Computed values

Q: What does TASK give for interstitial hydrogen near the interface of SiO2 with Si0.5Ge0.5(001) pseudomorphically strained to Si (interface 1, 8.6 Å into the Si0.5Ge0.5, charge-dependent bonding: 1 Ge + 1 Si (q = +1), 1 Si (q = -1)) (remark: one site in one model; one charge is only metastable; includes a wider rearrangement of the stack; the same calculation in HSE06 missed its lab check)?
A: The defect transition level (0/-1) above EV of Si0.5Ge0.5 is -0.08 eV.